Simulation summary

FePtNi intermetallic (#107)
functional: r²SCAN
V/N: 12.8 Å3/atom

Cd<sub>4</sub>HgS<sub>3</sub>Te<sub>2</sub> (#160)
functional: SevenNet-0+D3(BJ) (machine-learned potential)
V/N: 28.9 Å3/atom